Calculated properties

Compound & Symmetry & Case & Theory & Result & measured \\
\hline
V2Si4O11 & P-1 & - & r2SCAN+U & crystallographic density Dx 3.30 g/cm^3; energy relative to the most stable decomposition products 89 meV/atom & - \\
quaternary Heusler MnFeCoGe & - & - & r2SCAN meta-GGA & crystallographic density Dx 8.82 g/cm^3; energy relative to the most stable decomposition products 129 meV/atom; crystal binding energy relative to isolated atoms 4.20 eV atom⁻¹; total density of states (TDOS) at EF 0.48 per eV per atom & - \\
MnP-type NiSi & Pnma & - & r2SCAN meta-GGA & crystallographic density Dx 6.06 g/cm^3; energy relative to the most stable decomposition products -29 meV/atom; crystal binding energy relative to isolated atoms 5.12 eV atom⁻¹; total density of states (TDOS) at EF 0.25 per eV per atom & density 5.92 g/cm³ \\
PbCu₂S₃ & Cmc2₁ & - & r2SCAN meta-GGA & crystallographic density Dx 5.62 g/cm^3; energy relative to the most stable decomposition products 95 meV/atom; crystal binding energy relative to isolated atoms 3.56 eV atom⁻¹; total density of states (TDOS) at EF 0.88 per eV per atom & - \\
Hf₃WN₄ & Pm3̄m & treated as non-magnetic & r2SCAN meta-GGA & crystallographic density Dx 14.36 g/cm^3; crystal binding energy relative to isolated atoms 7.14 eV atom⁻¹; total density of states (TDOS) at EF 0.492 per eV per atom & - \\
Ti3Ge & I-4 & - & r2SCAN meta-GGA & crystallographic density Dx 5.36 g/cm^3; energy relative to the most stable decomposition products 16 meV/atom; crystal binding energy relative to isolated atoms 4.97 eV atom⁻¹; total density of states (TDOS) at EF 0.82 per eV per atom & - \\
CaBeSi₂Sb₄ & I4̄ & - & r2SCAN meta-GGA & crystallographic density Dx 4.15 g/cm^3; energy relative to the most stable decomposition products 288 meV/atom; crystal binding energy relative to isolated atoms 3.16 eV atom⁻¹ & - \\
Li5AlH8 & Cmmm & - & r2SCAN meta-GGA & crystallographic density Dx 0.91 g/cm^3; energy relative to the most stable decomposition products 12 meV/atom; crystal binding energy relative to isolated atoms 2.52 eV atom⁻¹ & - \\
K₃NaFe₂O₈ & P3̄m1 & - & r2SCAN+U & crystallographic density Dx 2.92 g/cm^3; energy relative to the most stable decomposition products 89 meV/atom & - \\
MoZnAl₂ & I4/mmm & - & r2SCAN meta-GGA & crystallographic density Dx 6.11 g/cm^3; energy relative to the most stable decomposition products -20 meV/atom; crystal binding energy relative to isolated atoms 3.87 eV atom⁻¹; total density of states (TDOS) at EF 0.07 per eV per atom & - \\
Pb₂MgWO₆ & Fm3̄m & - & r2SCAN meta-GGA & crystallographic density Dx 9.42 g/cm^3; energy relative to the most stable decomposition products 16 meV/atom; crystal binding energy relative to isolated atoms 5.32 eV atom⁻¹ & Pb2MgWO6 (C2221): density 9190 kg/m³ \\
Fe₃GaSi₂ & P2₁2₁2₁ & - & r2SCAN meta-GGA & crystallographic density Dx 6.98 g/cm^3; energy relative to the most stable decomposition products 69 meV/atom; crystal binding energy relative to isolated atoms 4.52 eV atom⁻¹; total density of states (TDOS) at EF 0.47 per eV per atom & - \\
Mn8Ge & Fmmm & - & r2SCAN meta-GGA & crystallographic density Dx 6.40 g/cm^3; energy relative to the most stable decomposition products 28 meV/atom; crystal binding energy relative to isolated atoms 3.35 eV atom⁻¹; total density of states (TDOS) at EF 0.58 per eV per atom & - \\
WMn & Pm-3m & - & r2SCAN meta-GGA & crystallographic density Dx 14.29 g/cm^3; energy relative to the most stable decomposition products 271 meV/atom; crystal binding energy relative to isolated atoms 5.33 eV atom⁻¹; total density of states (TDOS) at EF 0.88 per eV per atom & - \\
AgGaTeS & I212121 & - & r2SCAN+rVV10 & crystallographic density Dx 5.55 g/cm^3; crystal binding energy relative to isolated atoms 3.37 eV atom⁻¹ & - \\
Ag2CdGeO4 & I-4 & - & r2SCAN meta-GGA & crystallographic density Dx 6.93 g/cm^3; energy relative to the most stable decomposition products 72 meV/atom; crystal binding energy relative to isolated atoms 3.77 eV atom⁻¹; total density of states (TDOS) at EF 0.02 per eV per atom & - \\
Mg3MnNi2 & Fd-3m & - & r2SCAN meta-GGA & crystallographic density Dx 4.33 g/cm^3; energy relative to the most stable decomposition products -11 meV/atom; crystal binding energy relative to isolated atoms 3.11 eV atom⁻¹; total density of states (TDOS) at EF 0.55 per eV per atom & - \\
Ti2N & P-31m & - & r2SCAN meta-GGA & crystallographic density Dx 4.99 g/cm^3; energy relative to the most stable decomposition products 66 meV/atom; crystal binding energy relative to isolated atoms 6.11 eV atom⁻¹; total density of states (TDOS) at EF 0.70 per eV per atom & Ti2N (P42/mnm): density 4.91 g/cm³ (X-ray density) \\
2H-CuAlO₂ & - & - & r2SCAN+U & crystallographic density Dx 5.12 g/cm^3; energy relative to the most stable decomposition products -43 meV/atom & CuAlO2 (rhombohedral, R-3m): density 5.104 g/cm³ (X-ray) \\
Na₂NiH₅ & P4/mmm & - & r2SCAN meta-GGA & crystallographic density Dx 2.21 g/cm^3; energy relative to the most stable decomposition products -6 meV/atom; crystal binding energy relative to isolated atoms 2.56 eV atom⁻¹; total density of states (TDOS) at EF 0.08 per eV per atom & - \\
Th₂NiSi₂ & C2/m & - & r2SCAN meta-GGA & crystallographic density Dx 8.94 g/cm^3; energy relative to the most stable decomposition products 20 meV/atom; crystal binding energy relative to isolated atoms 5.98 eV atom⁻¹; total density of states (TDOS) at EF 0.51 per eV per atom & - \\
BaVN2 & Cmce & - & r2SCAN meta-GGA & crystallographic density Dx 5.43 g/cm^3; energy relative to the most stable decomposition products 25 meV/atom; crystal binding energy relative to isolated atoms 5.35 eV atom⁻¹ & - \\
Ga4Al2O9 & P-1 & - & r2SCAN meta-GGA & crystallographic density Dx 5.25 g/cm^3; energy relative to the most stable decomposition products 4 meV/atom; crystal binding energy relative to isolated atoms 5.43 eV atom⁻¹ & - \\
RbZn₄As₃ & P4/mmm & - & r2SCAN meta-GGA & crystallographic density Dx 5.29 g/cm^3; energy relative to the most stable decomposition products -23 meV/atom; crystal binding energy relative to isolated atoms 2.30 eV atom⁻¹ & - \\
alpha-Cu3V2O8 & P-1 & - & r2SCAN+U+rVV10 & crystallographic density Dx 4.59 g/cm^3; energy relative to the most stable decomposition products 11 meV/atom & density 4.5 g/cm³ (mcbirneyite, calculated from X-ray cell) \\
HgTeO₃ & P1̄ & - & r2SCAN meta-GGA & crystallographic density Dx 7.86 g/cm^3; energy relative to the most stable decomposition products 12 meV/atom; crystal binding energy relative to isolated atoms 3.08 eV atom⁻¹ & HgTeO3 (phase not stated): density 7.66 g/cm³ \\
HfZnAl & Imma & - & OFR2 & crystallographic density Dx 9.23 g/cm^3; total density of states (TDOS) at EF 0.65 per eV per atom & - \\
Ba₄OF₆ & P4₂/nmc & - & r2SCAN meta-GGA & crystallographic density Dx 4.76 g/cm^3; energy relative to the most stable decomposition products 25 meV/atom; crystal binding energy relative to isolated atoms 5.38 eV atom⁻¹ & - \\
CuBS2 & I-42d & - & r2SCAN+rVV10 & crystallographic density Dx 4.12 g/cm^3; energy relative to the most stable decomposition products -23 meV/atom; crystal binding energy relative to isolated atoms 4.61 eV atom⁻¹ & - \\
GaV₃O₉ & Cc & - & r2SCAN+U+rVV10 & crystallographic density Dx 3.26 g/cm^3; energy relative to the most stable decomposition products 29 meV/atom & - \\
Li2MnTeO6 & R3 & - & r2SCAN+U & crystallographic density Dx 5.17 g/cm^3; energy relative to the most stable decomposition products 73 meV/atom & - \\
Na3Sc2IrO6 & C2/m & - & r2SCAN meta-GGA & crystallographic density Dx 5.49 g/cm^3; energy relative to the most stable decomposition products 23 meV/atom; crystal binding energy relative to isolated atoms 5.41 eV atom⁻¹ & - \\